Simulation summary

Task: estimate the r2SCAN+rVV10 result for the (011) surface plane of Ba$_{6}$K$_{2}$Ge$_{4}$Te$_{5}$ (space group C2) (remark: perhaps lowered by a distortion).
Answer: surface energy σ 0.42 J/m2

Task: estimate the the study of a defect (r2SCAN+rVV10, against HSE06's band edges, with one trapped carrier's self-interaction removed) result for Li at the Mg position in AlMgCsTe$_{3}$ (space group C2/c).
Answer: defect formation energy (DFE) with E$_{F}$ at the center of the band gap, under defect-favoring growth conditions 0.21 eV

Q: What does r2SCAN+rVV10 give for the (21$\bar{3}$1) surface plane of β-TeO$_{3}$ (atoms: as cut)?
A: The semilocal IP is 7.55 eV and the semi-local DFT electron affinity (EA) is 5.47 eV.

Task: estimate the r2SCAN+U result for Mo$_{8}$IrSc$_{7}$O$_{32}$ (space group C2/m).
Answer: ρ 5.35 g cm⁻³ and energy relative to the most stable decomposition products 38 meV per atom

Task: estimate the DFT-HSE06 result for Lu$_{2}$O$_{2}$Se (space group P6$_{3}$/mmc).
Answer: theoretical bandgap energy 3.01 eV

Q: What does r2SCAN+U+rVV10 give for cuprite Cu$_{2}$O?
A: The energy relative to the most stable decomposition products is -19 meV per atom.

Task: estimate the DFT-r2SCAN result for the (100) surface of alpha-TeO2 (space group P41212).
Answer: surface energy σ 0.46 J/m2

Q: What does DFT-r2SCAN give for Be$_{4}$Zr$_{3}$Si$_{2}$ (space group P$\bar{3}$m1)?
A: The G is 98 GPa and the elastic modulus is 237 GPa.

Task: estimate the DFT-r2SCAN result for Cu$_{2}$La$_{2}$BaN$_{3}$ (space group I4/mmm).
Answer: heat of formation -0.84 eV per atom

Task: estimate the r2SCAN+rVV10 result for As$_{2}$SeS$_{2}$ (space group P2$_{1}$/c).
Answer: ρ 4.04 g cm⁻³, energy relative to the most stable decomposition products 20 meV per atom and E$_{coh}$ per atom 3.15 eV per atom

Task: estimate the DFT-r2SCAN result for the (001) surface plane of Al$_{4}$CoRa (space group Pmma) (no spin).
Answer: surface energy σ 0.63 J/m2

Q: What does DFT-r2SCAN give for Al$_{3}$MoZr$_{2}$ (space group Cmcm)?
A: The heat of formation is -0.48 eV per atom.

Q: What does RPBE give for the (112) surface plane of SnRh$_{3}$Sc$_{4}$ (space group P4/mmm) (remark: on (112), next to Rh and Sc)?
A: The RPBE activation energy for N$_{2}$ dissociation from the gas phase is 0.66 eV, the dissociation barrier of adsorbed N$_{2}$ (RPBE) is 0.86 eV, the E$_{TS}$ for N$_{2}$ dissociation in RPBE is 0.66 eV and the RPBE dissociative adsorption energy of N$_{2}$ (adjacent fragments) is -0.66 eV.

Q: What does a model fitted to full electron-phonon transport (PBEsol, on bands fitted to HSE06's, with spin-orbit coupling) give for BeZnSe$_{2}$ (space group Pmc2$_{1}$) (carriers: holes)?
A: The maximum p-type power factor (direction-averaged, from a model fitted to full matrix elements) is 6.6 μW/(cm K²).

Task: estimate the r2SCAN+rVV10 result for alpha-N$_{2}$O$_{4}$.
Answer: crystal lattice energy 54.7 kJ mol⁻¹ and crystal lattice energy with the vdW correction omitted 27.4 kJ mol⁻¹

Q: What does DFT-r2SCAN give for K8Sr8BiV7O32 (space group P1)?
A: The cell volume per atom is 15.7 Å³/atom.

Task: estimate the DFT-r2SCAN result for Be2CdGe5As2Te2 (space group P-4m2).
Answer: ρ 5.29 g cm⁻³, energy relative to the most stable decomposition products 49 meV per atom and E$_{coh}$ per atom 3.40 eV per atom

Q: What does DFT-r2SCAN give for the (101) surface plane of Sc$_{2}$Ge$_{2}$O$_{7}$ (space group P4$_{1}$2$_{1}$2)?
A: The VBM depth below vacuum is 7.14 eV.

Task: estimate the the study of doping limits (r2SCAN+rVV10, against HSE06's band edges) result for BN (space group P63/mmc).
Answer: E$_{pin}$(p-type) − E$_{VBM}$ -1.19 eV

Q: What does DFT-HSE06 give for V$_{2}$P$_{4}$S$_{13}$ (space group P$\bar{1}$)?
A: The theoretical bandgap energy is 2.37 eV.

Task: estimate the r2SCAN+rVV10 result for rhombohedral Bi2Te3 (space group R-3m).
Answer: mean specific surface energy of the Wulff polyhedron 0.29 J/m2, percentage of total facet area from the dominant form in the equilibrium morphology 51 %, degree of flatness of the equilibrium particle shape 2.68, degree of elongation of the equilibrium particle shape 1, sphericity of the equilibrium crystal shape 0.80 and energy of formation for a particle 5 nanometres in size -0.176 eV per atom

Q: What does DFT-r2SCAN give for GaPt$_{3}$Ca$_{2}$ (space group R$\bar{3}$m)?
A: The ρ is 11.00 g cm⁻³, the energy relative to the most stable decomposition products is -19 meV per atom, the E$_{coh}$ per atom is 5.06 eV per atom and the density of states at the Fermi level is 0.38 per eV per atom.

Task: estimate the DFT-HSE06 result for GaGeTe (space group R-3m).
Answer: theoretical bandgap energy 0.90 eV

Q: What does r2SCAN+U give for VHgNaO$_{4}$ (space group Imma)?
A: The ρ is 5.96 g cm⁻³ and the energy relative to the most stable decomposition products is 48 meV per atom.